{"formula": "potassium iron sulfide (KFe2S2)", "sg": "I4/mmm", "xc": "r²SCAN", "cell volume per atom [Å³/atom]": 17}
{"formula": "carbon oxysulfide (COS)", "sg": "R3m", "case": "+2% (10-10) biaxial strain", "xc": "PET-OMat-S+D3(BJ) (machine-learned potential)", "cell volume per atom [Å³/atom]": 22}
{"formula": "CaYLi2Ga2 intermetallic", "sg": "P-3m1", "xc": "HSE06", "cell volume per atom [Å³/atom]": 23}
{"formula": "Ta16AlGa intermetallic", "sg": "C2/m", "case": "at p = 7.5 GPa", "xc": "MACE-MPA-0 (machine-learned potential)", "cell volume per atom [Å³/atom]": 17}